| Formula | Symmetry | System | Functional | Remark | Result |
|---|---|---|---|---|---|
| Mg-Zr co-doped h-BN-like GaN (4.17% Mg, 4.17% Zr of cation sites), constrained to be planar | - | 0 GPa, Ga₄₄Mg₂Zr₂N₄₈ quasirandom supercell, single configuration | HSE06 on r2SCAN+rVV10 geometries | not checked against measurements | energy relative to the wurtzite phase 415.7 meV per formula unit |
| low-density a-InGaZnO₄ (ρ = 4.75 g/cm³) | - | O atom (bonded to 1 In, 1 Ga and 1 Zn; to 2 In, 1 Ga and 1 Zn without the defect; 2.78 Å from the defect) at interstitial H (charge -1; as a hydroxyl; nearest metals Zn at 2.4 Å, In at 2.5 Å, Zn at 2.5 Å, Zn at 2.9 Å and Ga at 3.1 Å) | r²SCAN | not checked against measurements; a learned potential made the glass; metals trap two of the electrons, and in HSE06 such forms are almost never as stable as charge +1; without the cell's charged background, about 0.2 eV higher per unit of positive charge; with the core hole its sign may differ | initial-state O 1s core-level binding energy shift relative to the O average in the defect-free film -0.38 eV; O 1s binding energy shift in the initial-state approximation, relative to the same atom without the defect -0.57 eV |
| Ca-Sn co-doped wurtzite AlN with 16.7% Ca and 16.7% Sn on the cation sites | - | fully relaxed, single Al₃₂Ca₈Sn₈N₄₈ SQS, single domain | r2SCAN+rVV10 | this method missed its lab check | d33 piezoelectric coefficient 8.1 pm/V; d31 piezoelectric coefficient -3.7 pm/V; d15 piezoelectric coefficient -4.8 pm/V; piezoelectric strain coefficient d33,f of a laterally clamped film, along c 5.24 pm/V |
| o-hafnium oxide | Pca2₁, #29 | In diffusing interstitially, path: the lowest for long-range travel along one line, charge +1 | PBEsol | not checked against measurements | migration barrier 1.37 eV |
| gaseous ZnPh2⁺ | - | doublet, cation of: diphenylzinc | ωB97X-D3(BJ) | - | length of the shortest bond between central Zn and ligand C 1.908 Å; longest centre–ligand distance r_max(Zn–C) 2.029 Å; C–Zn–C angle 179 ° |
| Σ85 (920)[001] symmetric tilt grain boundary in fcc Al | - | - | r²SCAN | - | minimum Al-Al distance 2.58 Å |
| unsupported (110) nanosheet comprising 6 cationic layers of t-Hf₀.₅Zr₀.₅O₂ (P42/nmc) | - | orientation given in the axes of a 3.6 × 3.6 × 5.2 Å cell, Hf planes alternating with Zr planes, 2 H₂O per surface, in-plane cell area 26 Å² | PBEsol on r2SCAN+rVV10 geometries | not checked against measurements | polymorph energy of the bulk from which the slab was cut, measured from the monoclinic (P21/c) bulk 106.6 meV per cation |
| gas-phase dissociative electron attachment e⁻ + SiEtF → SiF⁻ + C2H5 | - | - | B2GP-PLYP-D3(BJ)//ωB97X-D3(BJ) | not checked against measurements | thermochemical reaction threshold ΔE(0 K) 2.18 eV |
| reaction Co(acac)2(g) + 2 SiH2I2(g) → CoSi2(s) + 3 C2H2(g) + 4 CO(g) + 6 H2(g) + 2 I2(g) | - | acac: acetylacetonate | ωB97M-V with measured sublimation enthalpies and rev-vdW-DF2's formation energy of the solid | this method missed its lab check | ΔH_298K for the reaction 12.06 eV |
| 4H-silicon carbide | - | Si-site Cu (Cu_Si), 4H polytype, charge -1, spin 1, on the hexagonal site of Si, about C3v symmetry, nucleus: C with 3 Si at 1.82 Å and 1 Cu at 2.00 Å, 2.0 Å from the atom with the most spin | HSE06 | not fully relaxed | isotropic ¹³C hyperfine coupling constant -3.25 MHz; dipolar part of the ¹³C hyperfine interaction, (A∥ − A_iso)/2 -0.39 MHz; spin-up minus spin-down electron count in the atom's Voronoi cell 0.030 electrons; p contribution to the site's PAW-sphere spin magnetisation 0.015 electrons |
| N in place of O at the 180° domain wall on (100) in tetragonal PbTiO3 | - | with a and b clamped to SrTiO3, charge -1, defect at (0.5, 0, 0.5) of the non-polar parent's cell, one defect per 65 Å² of wall | PBEsol on r2SCAN+rVV10 geometries | not checked against measurements; uncorrected for its images' field, which can attract the wall | defect–domain-wall binding energy (positive = attractive) 0.048 eV; absolute domain-to-domain energy difference of the defect 0.000 eV |
| β-Si3N4 | P63/m | vacancy of Si, net spin 1 μB at charge -3 and 0 μB at charge -4 | HSE06 | an unsure charge correction; such values missed their lab check | relaxation energy in charge state -3, from the equilibrium geometry of charge state -4 0.78 eV; electron–phonon coupling strength (Huang–Rhys factor) in charge state -3, from the geometry of charge state -4 12; 1D effective phonon energy ħΩ, charge -3, -3/-4 CCD 56 meV; relaxation energy in charge state -4, from the equilibrium geometry of charge state -3 0.88 eV; electron–phonon coupling strength (Huang–Rhys factor) in charge state -4, from the geometry of charge state -3 13; 1D effective phonon energy ħΩ, charge -4, -3/-4 CCD 60 meV |